Task: estimate the r2SCAN+rVV10 result for a surface Ti atom (bonded to 5 O and H; 0.8 Å below the adsorbate-free surface's top heavy atom) beside intact adsorbed SiHMe3 on clean anatase TiO₂(101) (coverage 0.86 per nm²).
Answer: distance from Ti to its nearest bonded O neighbour 1.81 angstrom, largest bond length d(Ti–O) 2.04 angstrom and bond distance R(Ti–H) 2.08 angstrom